{"formula": "gaseous Cu(hfac)2(thf)", "case": "hfac: hexafluoroacetylacetonato, thf: tetrahydrofuran", "xc": "PBE0-D3(BJ)", "min. d(Cu-O) (central atom–ligand) [angstrom]": 1.935, "longest Cu-O bond length, centre to ligand [angstrom]": 2.302, "IAO charge on the central Cu [e]": 1.32, "QTAIM charge on the central Cu [e]": 1.31}
{"formula": "the aqueous cleavage of the Si-N bond of Si(SiH3)(NH2)2-NHSiH3 (a cluster model of silicon-rich nitride) by H3PO4", "case": "3 further explicit waters, etchant at 1 mol/L, an alternative to the lowest path found, associative path", "xc": "ωB97M-V/SMD//B3LYP-D4", "remark": "this method missed its lab check; rough, as a constrained structure stands in for a saddle; ωB97M-V's Si-N barriers are far below those from measured etch rates", "maximum Gibbs energy rise from the reactants or any minimum to a later transition state at 25 °C [kJ/mol]": 74.3}
{"formula": "the reaction CH3N(CH2)CH3* → N(CH3)2* + CH2* on Al-terminated θ-CuAl2(001)", "xc": "optB88-vdW//rev-vdW-DF2", "remark": "not checked against measurements", "energy change of the surface reaction, each species adsorbed on its own [eV]": -0.87}
{"formula": "NiSi(010) surface step CHNH2(ad) → CHNH(ad) + H(ad) (Ni/Si-terminated, cell edges b < a < c)", "xc": "r²SCAN+rVV10//rev-vdW-DF2", "remark": "the same calculation in rev-vdW-DF2 missed its lab check", "reaction barrier measured from the adsorbed reactant [eV]": 0.89}
{"formula": "gas-phase reaction SiH3(NEt2) + NH3 → SiH2(NH2)(NEt2) + H2", "xc": "r²SCAN-D4//PBE0-D3(BJ)", "reaction enthalpy change, ΔH_rxn (298 K) [kJ/mol]": -58.1}
{"formula": "oxidation of the Si–Sn bond in the SiGeSn cluster model SiH3-SnH3 by H2O2 in aqueous solution", "case": "3 further explicit waters, etchant at 1 mol/L, multistep oxidation", "xc": "DLPNO-CCSD(T)/CBS//B3LYP-D4 plus ωB97M-V/SMD solvation", "remark": "this method missed its lab check; the change with temperature is unreliable", "log10 of the pseudo-first-order Eyring rate constant per bond in s⁻¹ at 80 °C and 1 mol/L etchant": -6.5}
{"formula": "amorphous InGaZnO_x (In/Ga/Zn molar ratio 2/2/1)", "case": "O atom (bonded to 2 In and 1 Ga; 2.90 Å from the defect) at interstitial H (charge -1; as a hydroxyl; nearest metals In at 2.6 Å, Ga at 2.7 Å, In at 2.8 Å, In at 2.9 Å and In at 2.9 Å)", "xc": "HSE06 on r²SCAN geometries", "remark": "such values missed their lab check; a learned potential made the glass; the structure isn't a minimum in HSE06; metals trap two of the electrons, and in HSE06 such forms are almost never as stable as charge +1; includes a lasting rearrangement of the glass", "¹⁷O quadrupole coupling constant (C_Q) [MHz]": 5.06}
{"formula": "a-InGaZnO4 at a low density of 4.75 g/cm³", "case": "O atom (neighbours Ga at 1.91 Å (which has 4 O), In at 2.05 Å (5 O), In at 2.25 Å (5 O), In at 2.65 Å (6 O)), defect-free, quenched sample 2, 1 eV broadening, energy scale calibrated to ZnO's measured peak", "xc": "LAK with a full core hole on r²SCAN geometries", "remark": "such values missed their lab check; a learned potential made the glass", "O K-edge onset energy (σ = 0.25 Mb) [eV]": 531.62, "intensity-weighted mean energy of the O K-edge absorption (528–548 eV) [eV]": 538.14, "O K-edge XANES peak energy (peak 1 of 2) [eV]": 533.7, "O K-edge absorption peak energy (2nd of 2 peaks) [eV]": 538.3}
{"formula": "a shorted capacitor of tetragonal (P4mm) PbTiO3 (001) between RuO2-ended SrRuO3(001) electrodes", "case": "9 cation planes thick, ending in PbO, cubic perovskite SrRuO3 strained to fit the film, abrupt single-domain model", "xc": "r²SCAN+rVV10", "remark": "not checked against measurements; the film is so thin that its interfaces distort its middle", "out-of-plane polarization ratio P_mid-film/P_bulk [%]": 33}
{"formula": "C14 Laves phase KAu2", "sg": "P63/mmc", "case": "r2SCAN structure", "xc": "r²SCAN + Boltzmann transport with a constant mean free path", "remark": "this method missed its lab check", "295 K ordinary Hall coeff. (low field, B along a, − for electrons, + for holes) [×10⁻¹⁰ m³/C]": -0.719, "ordinary weak-field Hall coefficient at 295 K with the field along the c axis (negative for electron-like carriers) [×10⁻¹⁰ m³/C]": -5.10, "low-field ordinary Hall constant at 295 K, averaged over field directions (positive if hole-like) [×10⁻¹⁰ m³/C]": -2.18}
{"formula": "amorphous Al2O3 film surface with an areal OH density of 7.2/nm²", "case": "reaction O-H* + SiMe3(NEt2) → O-SiMe3* + HNEt2 (SiMe3(NEt2) = (diethylamino)trimethylsilane), 1.11 nm² cell, gas at 10 Pa", "xc": "transition-state theory on ωB97M-V//r²SCAN+rVV10", "remark": "r2SCAN+rVV10 missed its lab check on sticking probabilities; one patch of a glass that a learned potential made; the slab has a lower form", "lg(r_net / s⁻¹) per site, competing pathways excluded, T = 150 °C": -2.3, "lg(r_net / s⁻¹) per site, competing pathways excluded, T = 250 °C": -2.6, "lg(r_net / s⁻¹) per site, competing pathways excluded, T = 350 °C": -2.8, "lg(r_net / s⁻¹) per site, competing pathways excluded, T = 450 °C": -2.9}
{"formula": "vacuum-separated Hf0.5Zr0.5O2 (001) slab containing 12 cation planes and constructed from the non-centrosymmetric orthorhombic structure (space group Pca2_1)", "case": "polar axis c, Hf and Zr in alternate planes, with 1 × (OH⁻ added on the positive face and H⁺ added on the negative face) per 26 Å² cell", "xc": "r²SCAN+rVV10", "remark": "not checked against measurements; sensitive to the arrangement of H; the k-mesh can miss a band edge", "E_vac − E_CBM(bulk) at the positive polar face [eV]": 2.45, "E_ea relative to the bulk conduction-band edge (negatively polarised face) [eV]": 1.83}